Compound & Symmetry & System & Functional & Remark & Result & measured \\
\hline
hexagonal CdSe & - & - & HISS & - & calculated minimum vertical band gap 1.967 eV & band gap 1.7 eV (hexagonal) \\
W$_{5}$Ag & Cmmm & +1% equibiaxial strain in (001) & r²SCAN+D3(BJ)+SOC & - & electronic DOS in a window of about ±0.2 eV centered on the Fermi energy 0.709 states/eV per atom; energy difference ΔE with respect to the unstrained lattice 4.736 meV atom⁻¹; avg. in-plane stress (+ = tension) 4.495 GPa & - \\
AgGaSnO$_{4}$ & I$\bar{4}$ & - & DFT-r2SCAN & doubtful & total (electronic + ionic) dielectric constant 8.4 & - \\
BaTiF6 & Fm-3m & - & vdW-DF-cx & doubtful & effective mass of electrons 5.66 m_0 & - \\
CsNaPdH$_{2}$ & I4mm & - & HSE12s & - & calculated bandgap energy 0.77 eV & - \\
KMgBiBr$_{6}$ & P312 & - & DFT (LDA) & - & atomic volume 31.9 Å³ per atom & - \\
Cd$_{5}$STe$_{4}$ & I$\bar{4}$ & - & SCAN & doubtful: it includes the strain energy of another functional's geometry & E$_{f}$ -0.54 eV/atom & - \\
RbCl$_{2}$F & P4/mmm & uniaxial [100] strain of +0.5% & DFT-HSE06 & - & unit-cell edge length c 7.006 Å; density ρ 2.600 g/cm^3; avg. NN distance r$_{NN}$ 2.343 Å; minimum distance from Cl to its nearest neighbors 2.029 Å; longest Cl bond length in the first coordination shell 2.029 Å; ⟨ε$_{⊥}$⟩ -0.102 % & - \\